First-principles data

| crystal | case | functional | remark | Zn 2p3/2 BE shift from the substrate signal [eV] |
|---|---|---|---|---|
| hydroxylated w-ZnO(0001) with a bridging OH coverage of 5.6 nm⁻² | surface Zn atom (bonded to 4 O; 1.3 Å below the adsorbate-free surface's top heavy atom; one of 3 alike) beside the adsorbed product of the step O-H* + InEt3 → O-InEt2* + C2H6, coverage 0.92 per nm² | PBEsol ΔSCF on r²SCAN+rVV10 geometries | its lab check passed, but had no case like this; the slab has an unscreened polarization field; the slab's own field lowers the top's lines by roughly 0.2 eV against the substrate's; the product may have lower forms | 0.48 |